At the DFT (PBEsol) level, Ca₂FeO₃ (P-3m1) shows a formation energy of -2.27 eV/atom.
At the rVV10 level, LiC2N3 (Cmcm) shows a formation energy of -0.19 eV/atom.